Simulation summary

HSE06 hybrid DFT gives the Ge–N complex (Ge_Zr–N_O) in m-ZrO2 (lowest-energy structure taken separately for each charge) (remark: not checked against measurements) a relaxation volume (charge +3, Fermi level at the valence band top) of 2.5 Å³, a relaxation volume (charge +3, Fermi level at the conduction band bottom) of 0.8 Å³, a slope of the formation energy with tensile biaxial strain in the (001) plane (charge +3, Fermi level at the valence band top) of -43 meV/% and a slope of the formation energy with tensile strain under uniaxial stress along [100] (charge +3, Fermi level at the valence band top) of -12 meV/%.
DD-r²SCAN predicts that the N–Si complex (N_O–Si_Zn) in B4 ZnO (lowest-energy structure taken separately for each charge) (remark: not checked against measurements) has a relaxation volume (charge +1, Fermi level at the valence band top) of -3.3 Å³, a relaxation volume (charge +1, Fermi level at the conduction band bottom) of -0.8 Å³, a slope of the formation energy with tensile biaxial strain in the (001) plane (charge +1, Fermi level at the valence band top) of 26 meV/%, a slope of the formation energy with tensile strain under uniaxial stress along [100] (charge +1, Fermi level at the valence band top, minimum over orientations) of 7 meV/% and a slope of the formation energy with tensile strain under uniaxial stress along [100] (charge +1, Fermi level at the valence band top, maximum over orientations) of 7 meV/%.
r2SCAN meta-GGA gives the Ti–vacancy complex (Ti_Hf–V_O) in monoclinic HfO2 (lowest-energy structure taken separately for each charge) (remark: not checked against measurements) a relaxation volume (charge +1, Fermi level at the valence band top) of -4.2 Å³ and a relaxation volume (charge +1, Fermi level at the conduction band bottom) of -3.3 Å³.
HSEsol predicts that the Cl–Zn complex (Cl_O–Zn_Ga) in monoclinic Ga2O3 (lowest-energy structure taken separately for each charge) (remark: not checked against measurements) has a relaxation volume (charge +2, Fermi level at the valence band top) of 11.5 Å³, a relaxation volume (charge +2, Fermi level at the conduction band bottom) of 25.7 Å³, a slope of the formation energy with tensile biaxial strain in the (001) plane (charge +2, Fermi level at the valence band top) of -124 meV/% and a slope of the formation energy with tensile strain under uniaxial stress along [100] (charge +2, Fermi level at the valence band top) of 32 meV/%.
r2SCAN meta-GGA gives interstitial Ga in rhombohedral LaAlO3 (R-3c) (in the lowest form on its migration path) (remark: rough, as the host's stress is far from linear; a rival form or path lies close; not checked against measurements) a relaxation volume (charge +3, Fermi level at the valence band top) of 20.9 Å³ and a relaxation volume (charge +3, Fermi level at the conduction band bottom) of 18.0 Å³.
DD-r²SCAN predicts that the Ge–vacancy complex (Ge_Si–V_C) in 4H-SiC (lowest-energy structure taken separately for each charge) (remark: not checked against measurements) has a relaxation volume (charge 0) of 0.6 Å³, a slope of the formation energy with tensile biaxial strain in the (001) plane (charge 0) of 1 meV/%, a slope of the formation energy with tensile strain under uniaxial stress along [100] (charge 0, minimum over orientations) of -57 meV/% and a slope of the formation energy with tensile strain under uniaxial stress along [100] (charge 0, maximum over orientations) of 116 meV/%.
GGA-PBEsol predicts that P at an interstitial site in cubic Sc2O3 (at the lowest point of the migration energy curve) (remark: a rival form or path lies close; not checked against measurements) has a relaxation volume (charge -1, Fermi level at the valence band top) of 16.8 Å³ and a relaxation volume (charge -1, Fermi level at the conduction band bottom) of 15.8 Å³.
DD-r²SCAN predicts that the Ca–Ca complex (Ca_Al–Ca_Al) in wurtzite AlN (P6_3mc, no. 186) (lowest-energy structure taken separately for each charge) (remark: not checked against measurements) has a relaxation volume (charge -1, Fermi level at the valence band top) of 24.7 Å³, a relaxation volume (charge -1, Fermi level at the conduction band bottom) of 17.7 Å³, a slope of the formation energy with tensile biaxial strain in the (001) plane (charge -1, Fermi level at the valence band top) of -744 meV/%, a slope of the formation energy with tensile strain under uniaxial stress along [100] (charge -1, Fermi level at the valence band top, minimum over orientations) of -273 meV/% and a slope of the formation energy with tensile strain under uniaxial stress along [100] (charge -1, Fermi level at the valence band top, maximum over orientations) of -261 meV/%.
HSEsol predicts that the Al–Ti complex (Al_Si–Ti_Hf) in zircon-type HfSiO4 (lowest-energy structure taken separately for each charge) (remark: not checked against measurements) has a relaxation volume (charge +1, Fermi level at the valence band top) of -1.5 Å³ and a relaxation volume (charge +1, Fermi level at the conduction band bottom) of 2.1 Å³.
r2SCAN meta-GGA gives Cl_i migration in Ti2AlN (P6_3/mmc, no. 194) (highest saddle for in-plane diffusion in (001), Cl coordinated by 3 Al, 3 Ti and 1 N) (remark: rough, from a coarse k-mesh) a relaxation volume of 14.2 Å³.
HSE06 hybrid DFT gives the N–Ta complex (N_O–Ta_Hf) in HfZrO4 (Pc, no. 7) (ordered phase of the alloy, minimum-energy defect configuration at each q) (remark: not checked against measurements) a relaxation volume (charge 0) of -1.8 Å³, a slope of the formation energy with tensile biaxial strain in the (001) plane (charge 0) of 40 meV/% and a slope of the formation energy with tensile strain under uniaxial stress along [100] (charge 0) of 9 meV/%.
r2SCAN meta-GGA predicts that Be on B's site next to Si on B's site in BN (F-43m) (in its lowest form at each charge) (remark: not checked against measurements) has a relaxation volume (charge 0) of 9.1 Å³, a slope of the formation energy with tensile biaxial strain in the (001) plane (charge 0, minimum over orientations) of -359 meV/%, a slope of the formation energy with tensile biaxial strain in the (001) plane (charge 0, maximum over orientations) of -336 meV/%, a slope of the formation energy with tensile strain under uniaxial stress along [110] (charge 0, minimum over orientations) of -188 meV/% and a slope of the formation energy with tensile strain under uniaxial stress along [110] (charge 0, maximum over orientations) of -161 meV/%.